DFT results

| Compound | Space group | System | Functional | Remark | Result |
|---|---|---|---|---|---|
| monoclinic hafnium dioxide | P2$_1$/c | Ba$_{\mathrm{Hf}}$–Vac$_{\mathrm{O}}$, lowest-energy configuration for each charge state | hybrid DFT (HSE06) | the supercell may bias an open shell's anisotropy; not checked against measurements | transition level above the valence band top at a hydrostatic volume change of -1.5% (0/-1) 4.718 eV; transition level above the valence band top at a hydrostatic volume change of +1.5% (0/-1) 4.647 eV; transition level above the valence band top at -2% biaxial strain in the (001) plane (0/-1) 4.844 eV; transition level above the valence band top at +2% biaxial strain in the (001) plane (0/-1) 4.578 eV; transition level above the valence band top at -1% strain under uniaxial stress along [100] (0/-1) 4.742 eV; transition level above the valence band top at +1% strain under uniaxial stress along [100] (0/-1) 4.606 eV |
| Ga$_2$O$_3$ (amorphous) | - | Ga atom (bonded to 4 O; 3.51 Å from the defect) at interstitial H (charge +1; as a hydroxyl; nearest metals Ga at 2.4 Å, Ga at 2.5 Å, Ga at 3.0 Å, Ga at 3.1 Å and Ga at 3.2 Å) | HSE06 on r2SCAN geometries | such values missed their lab check; a learned potential made the glass | quadrupole coupling C_Q of ⁷¹Ga 36.8 MHz |
| the gas-phase protolysis WCl6 + (CH3)3CNH2 → W((CH3)3CNH)Cl5 + HCl | - | - | ωB97X-D3(BJ) | - | W-N distance (new bond in the first product) 1.92 Å; W-N Mayer bond order (new bond in the first product) 1.40; Hirshfeld charge on the W in the first product 0.59 e; H-Cl distance (new bond in the second product) 1.28 Å; H-Cl Mayer bond order (new bond in the second product) 0.99 |
| (001)Si/SiO$_2$ structure | - | added C atom (bonded to 3 H at 1.08 to 1.09 Å and 1 Si at 1.86 Å; 0.7 Å into the amorphous SiO2 from the interface) at a Si dangling bond (backed by three Si, a model of the Pb1 centre) with added CH3 (charge 0; 0.5 Å into the amorphous SiO2 from the interface) in a stack | hybrid DFT (HSE06) | one small model of the interface | intrinsic-atomic-orbital (IAO) charge of C (ground state) -0.77 e |
| hydroxylated (001) surface of anatase TiO$_2$ with 4.7 terminal OH groups per nm² | - | surface Ti atom (bonded to 5 O, and to N of the adsorbate; 1.6 Å below the adsorbate-free surface's top heavy atom) beside intact adsorbed NH3, θ = 0.78 nm⁻² | r2SCAN+rVV10 | the real surface's full reconstruction is left out; at best metastable, as a reacted form is lower | shortest bond length Ti-O 1.82 Å; longest bond length Ti-O 2.01 Å; bond length Ti-N (to the adsorbate) 2.27 Å |
| 2H-aluminium nitride | - | Ge$_{\mathrm{Al}}$–Hf$_{\mathrm{Al}}$, charge -1, spin 1/2, about Cs symmetry, nucleus: Hf with 4 N at 2.00 to 2.23 Å and 1 Ge at 2.59 Å, part of the defect and with the most spin | PBEsol on HSE06 geometries | - | net spin on the atom (in its Voronoi cell) 0.339 electrons |
| the reaction AlI2* + CuI* → AlI3* + Cu* on Al/Cu-terminated θ-CuAl2(101) | - | - | RPBE//rev-vdW-DF2 | this method puts whole depositions too far uphill | reaction energy (each species adsorbed separately) 0.03 eV |
| the gas-phase protolysis MnCp2 + CH3OH → Mn(CH3O)Cp + CpH | - | - | r2SCAN-D4//ωB97X-D3(BJ) | the same calculation in ωB97M-V missed its lab check on activation energies; the saddle lies below the separated products; a ground state's spin is unsure | activation enthalpy at 298 K (from separated reactants, sextet path) 4.6 kJ/mol |
| chromium disilicide | P6$_2$22 | C40-type structure, fully relaxed shear deformation in the (11-21)[1-100] system | HSE06 on r2SCAN geometries | the same calculation in r2SCAN missed its lab check | ideal shear strength (estimated at r2SCAN's peak strain) 26.8 GPa |
| solid Pt(C9H12F6NO2)2 (C9H12F6NO2 has SMILES COCCN=C(C)CC([O-])(C(F)(F)F)C(F)(F)F) | - | 1-formula-unit primitive cell of a hypothetical P-1 molecular crystal, packed as in the analogous Pd compound | rev-vdW-DF2 | - | mean Pt-O bond length 2.035 Å; mean Pt-N bond length 2.027 Å; shortest intermolecular F-H contact 2.43 Å; shortest intermolecular H-H contact 2.27 Å; shortest intermolecular C-C contact 3.41 Å; shortest intermolecular Pt-C contact 4.04 Å |
| tetragonal (P42/nmc) Hf0.5Zr0.5O2 with Ag on 6.25% of the cation sites and compensating vacancies on 4.69% of the O sites | - | stress-free, one quasi-random Hf15Zr15Ag2O61 cell | r2SCAN+rVV10 | the tetragonal cell is distorted, and is tetragonal only on average | mean Born effective charge of Ag 1.33 e; mean Born effective charge of Hf 5.21 e; mean Born effective charge of Zr 5.32 e; mean Born effective charge of O -2.63 e |
| diamond cubic elemental silicon | Fd-3m | In$_{\mathrm{Si}}$–Co$_{\mathrm{i}}$, charge 0, spin 1, about C3v symmetry, nucleus: Co with 9 Si at 2.46 to 2.80 Å and 1 In at 2.57 Å, part of the defect and with the most spin | hybrid DFT (HSE06) | - | net spin on the atom (in its Voronoi cell) 1.811 electrons; net s spin on the atom (in its PAW sphere) 0.008 electrons; net p spin on the atom (in its PAW sphere) 0.008 electrons; net d spin on the atom (in its PAW sphere) 1.804 electrons |